Computed values

compound  symmetry  method  remark  formation energy [eV/atom]
Ag4Si3Sr2  I-4m2, No. 119  LDA  doubtful: it includes the strain energy of another functional's geometry  -0.30